Calculated properties

Calculations on orthorhombic Sn$_{2}$SbS$_{2}$I$_{3}$ (Cmcm) ((010) biaxial strain, ε = +1%) with rev-vdW-DF2 yield a volume of 30.5 Å³ per atom.
Calculations on MnP-type FeAs (Pnma) (-3% biaxial strain in the (001) plane) with PBEsol yield a largest spin moment on one atom of 0.772 μB and a mean in-plane stress, positive in tension of -10.32 GPa. In the lab, unstrained FeAs (MnP type, Pnma) shows an ordered moment of 0.5 μB (for Fe, double-helical magnetic order).
Calculations on gallium monophosphide with PBEsol yield a calculated band gap of 1.45 eV. When GaP (F-43m) is measured, the band gap is 2.25 eV (zincblende, 300 K).
With PBE, we obtain for tetragonal PbAl$_{2}$HfO$_{6}$ (P4/mmm) a calculated band gap of 2.28 eV.
Calculations on orthorhombic AlB$_{3}$N$_{2}$As$_{2}$ (Pmm2) with LDA yield a volume of 13.0 Å³ per atom.
With Stillinger-Weber (force field), we obtain for ZnS (P3m1) (-2.4% biaxial strain in the (0001) plane) an energy relative to the unstrained cell of 10.07 meV/atom and a mean in-plane stress, positive in tension of -4.049 GPa.
With B3PW91, we obtain for Cd2SeTe (P-4m2) a calculated band gap of 1.39 eV.
Calculations on PbCl2 (Fm-3m) (+1.5% uniaxial strain along [110]) with PBE yield an energy relative to the unstrained cell of 0.424 meV/atom and a uniaxial stress, positive in tension of 0.350 GPa.
With r2SCAN, we obtain for orthorhombic silicon(IV) oxide (Imma) (+1.6% biaxial strain in (100), no Poisson relaxation) an electron effective mass of 0.61 electron masses. In the lab, SiO2 (amorphous) shows an electron mass of 0.5 m_e (film, tunnelling effective mass, thermally grown thin oxide, Fowler-Nordheim tunnelling).
Calculations on InGa2AlSb4 (R3m) with MACE-MPA-0 (machine-learned potential) yield an elastic constant C44 of 19.74 GPa, a Poisson's ratio (Hill average) of 0.291, a Vickers hardness (empirical estimate) of 3.454 GPa, a longitudinal speed of sound in a polycrystal of 3.905 km/s, a transverse speed of sound in a polycrystal of 2.120 km/s and an elastic Debye temperature of 223.4 K.
With WC, we obtain for cubic columbium carbide a density of states within about 0.2 eV of the Fermi level of 0.371 states/eV per atom and a mean Fermi velocity of 8.033 10⁵ m/s.
With PBE, we obtain for a 2D sheet of BiSbSeTe$_{2}$ (uniaxial strain of +1.6% in the sheet plane, transverse to the shortest primitive vector) a hole mass (harmonic mean over directions) of 0.555 m_e, an energy relative to the unstrained cell of 1.457 meV/atom and a uniaxial stress, positive in tension of 0.919 N/m.
With PBE, we obtain for tetragonal W$_{2}$MnFe (P4/mmm) (in the V$_{2}$MnFe lattice) a density of states within about 0.2 eV of the Fermi level of 0.982 states/eV per atom, a spin polarisation near the Fermi level of 27.51 % and a largest spin moment on one atom of 1.484 μB.
With HSE06, we obtain for rhombohedral LaIn$_{2}$BO$_{6}$ (R32) (in the LaGa$_{2}$BO$_{6}$ lattice) a calculated smallest direct gap of 3.089 eV.
Calculations on orthorhombic WRuO$_{4}$ (Cmmm) ((010) biaxial strain, ε = -3%) with r2SCAN yield a density of states within about 0.2 eV of the Fermi level of 0.382 states/eV per atom.
Calculations on tetragonal ordered SrZr$_{0.5}$Ti$_{0.5}$O$_{3}$ (P4/mcc) with rigid-ion Morse (force field) yield a bulk modulus of 162 GPa.